Simulation summary

8H-ZnS (P63mc), neutral S vacancy (site 3 of 4), 48-atom cell
functional: PBEsol
average outward displacement of the defect's nearest neighbors: -0.287 Å
maximum host-atom displacement Δr_max: 0.553 Å

In2GaAl3P6 (Cm), neutral P vacancy (site 4 of 4), 36-atom cell
functional: PBEsol
remark: doubtful
net spin magnetic moment per cell: 0.442 Bohr magnetons
largest atomic spin magnetic moment: 0.110 Bohr magnetons